| Formula | System | Functional | Remark | ΔE(S→T) [eV] |
|---|---|---|---|---|
| isolated slab with 8 metal-atom layers built from bulk ferroelectric Pca21 HfO2 in the (011) orientation | uncapped film with its in-plane lattice relaxed, polar direction c, areas of the unrelaxed cut, sides named by that cut's polarization | r2SCAN+rVV10 | not checked against measurements; the film left that phase as it relaxed, and what it became depends on the search; rough | 5.1 |
| freestanding (001)-oriented monoclinic ZrO2 (P21/c) thin film with a thickness of 6 cation layers | 1 × (2 N replacing 3 O) per surface in a 27 Å² cell | r2SCAN+rVV10 | not checked against measurements; rough | 3.7 |